| formula | symmetry | method | remark | result |
|---|---|---|---|---|
| RaAg2SnTe4 | Ama2 | r2SCAN+rVV10 | - | energy of formation -0.63 eV/atom |
| tetragonal Mn2AsSe | I4_1/amd, No. 141 | DFT (r2SCAN) | the magnetic order is undecided | largest atomic moment 4.24 μB; magnetisation 1.37 T; size of the spin polarisation at Fermi level 66 %; lead of parallel spins over the best other order 3 meV per magnetic atom |